DFT results

titanium niobium silicide TiNbSi4 in Amm2, #38, (010)-oriented surface, 3.5 Å film; PBE (remark: doubtful: it includes the strain energy of another functional's geometry); surface energy σ: 2.04 J m⁻²
MnRh in Pm-3m, (110) surface, 6.3 Å film; SevenNet-0 (machine-learned potential); surface energy σ: 1.63 J m⁻²